1. WRu4Ga3 (#166): rev-vdW-DF2 magnetic moment 0.0 μB/atom
2. Bi2Ge3Te6 (R3m): vdW-DF-cx magnetic moment 0.0 μB/atom
3. La5Sn2Bi2 (#64): r²SCAN magnetic moment 0.1 μB/atom
4. Li4TaNb3O12 (R3): r²SCAN magnetic moment 0.0 μB/atom
5. Ca2MgPd2 (#71): PBEsol magnetic moment 0.0 μB/atom
6. layered perovskite Sr2VO4: r2SCAN+U magnetic moment 0.0 μB/atom
7. Na5AuAs2 (#194): r2SCAN+rVV10 magnetic moment 0.0 μB/atom
8. YMnSi (#129): r²SCAN magnetic moment 0.0 μB/atom
9. LaPd2O4 (#88): r²SCAN (remark: the magnetic order is undecided) magnetic moment 0.1 μB/atom
10. CuAs3 (#122): r²SCAN magnetic moment 0.0 μB/atom
11. K2TeO4 (#14): r2SCAN+rVV10 magnetic moment 0.0 μB/atom
12. ordered inverse spinel Zn2SnO4 (#91): HSE06 magnetic moment 0.0 μB/atom
13. PrBi3Se6 (#11): r2SCAN+rVV10 (remark: 4f moments left out) magnetic moment 0.0 μB/atom
14. HgZn3Te4 (Pmn21): r2SCAN+rVV10 magnetic moment 0.0 μB/atom
15. double perovskite Sr2AlTaO6 (Fm-3m): r2SCANh magnetic moment 0.0 μB/atom
16. Sc4Se3S (#65): PBEsol magnetic moment 0.0 μB/atom
17. BeSO4 (I-4): r2SCANh magnetic moment 0.0 μB/atom
18. CeNiIn (P-62m): PBEsol magnetic moment 0.0 μB/atom
19. BaGaBi2 (#15): r²SCAN magnetic moment 0.0 μB/atom
20. LaTi4Se8 (#5): r²SCAN magnetic moment 0.0 μB/atom
21. Ba3Nb2O7 (#139): HSE06 magnetic moment 0.0 μB/atom
22. PdB2O4 (#122): r2SCAN0 magnetic moment 0.0 μB/atom
23. SrPd2Ga2 (#129): r²SCAN magnetic moment 0.0 μB/atom
24. BaNd2S4 (Pnma): r2SCAN+rVV10 (remark: 4f moments left out) magnetic moment 0.0 μB/atom